Q: What does HSE06 give for LuPd (P21/m)?
A: The D(E) averaged from about 0.4 eV below to about 0.4 eV above EF is 0.491 states/eV per atom.